DFT results

formula, theory, shortest bond from adsorbate Ir to surface Al [Å], shortest bond from adsorbate Ir to surface Ir [Å], longest Ir-C bond length within the adsorbate [Å], C-H bond length within the adsorbate [Å], C-C bond length within the adsorbate [Å]
Ir(CH2CHCH2) adsorbed on Al/Ir-terminated IrAl(110), rev-vdW-DF2, 2.44, 2.53, 2.19, 1.09, 1.43